At the DFT-PBEsol level, YZrSbO6 (space group P-31m) shows a relative energy E_rel (reference: P312 ordering) of 5.626 meV atom⁻¹. At the hybrid DFT (HSE06) level, BaIrAlO₆ (space group #163) (remark: doubtful: it includes the strain energy of another functional's geometry) shows a relative energy E_rel (reference: P312 ordering) of -1.208 meV atom⁻¹. According to DFT-PBEsol, AcRuCoO6 (space group P-31m) (remark: doubtful) has a relative energy E_rel (reference: P312 ordering) of 38.85 meV atom⁻¹. According to MS2, BaPtTeS₆ (space group #162) (remark: doubtful: it includes the strain energy of another functional's geometry) has a relative energy E_rel (reference: P312 ordering) of 110.7 meV atom⁻¹. At the DFT (LDA) level, CsGeBiI₆ (space group #163) (remark: doubtful: it includes the strain energy of another functional's geometry) shows a relative energy E_rel (reference: P312 ordering) of 0.039 meV atom⁻¹. According to WC, InMnVF₆ (space group #163) (remark: doubtful: it includes the strain energy of another functional's geometry) has a relative energy E_rel (reference: P312 ordering) of -0.350 meV atom⁻¹. At the revPBE0 level, HfSnPtS6 (space group P-31c) (remark: doubtful: it includes the strain energy of another functional's geometry) shows a relative energy E_rel (reference: P312 ordering) of -1.274 meV atom⁻¹. At the DFT (r2SCAN) level, NaLiCuF₆ (space group #163) (remark: doubtful: it includes the strain energy of another functional's geometry) shows a relative energy E_rel (reference: P312 ordering) of -0.850 meV atom⁻¹.